Calculated properties

According to HSE06+SOC, holes in CsCuS4 (space group P212121) (remark: The holes are so heavy that they may hop rather than move in bands, which the calculation assumes) has a S (300 K, doping 1e+18 cm⁻³) of 732 μV K⁻¹, a S (300 K, doping 1e+19 cm⁻³) of 534 μV K⁻¹, a S (300 K, doping 1e+20 cm⁻³) of 337 μV K⁻¹ and a S (300 K, doping 1e+21 cm⁻³) of 147 μV K⁻¹.